Computed values

Formula	System	Functional	Remark	¹¹⁵In C_Q [MHz]
amorphous InGaZnO4 of low density (5.53 g/cm³)	In atom (bonded to 5 O; to 6 O without the defect; 2.73 Å from the defect) at an O vacancy holding one H (charge +1; as H on metal; the missing O was bonded to 2 In and 1 Ga; nearest metals Ga at 2.0 Å, In at 2.1 Å, In at 2.7 Å, Ga at 3.0 Å and Zn at 3.3 Å)	HSE06 on r2SCAN geometries	such values missed their lab check, which had only other elements; a learned potential made the glass	245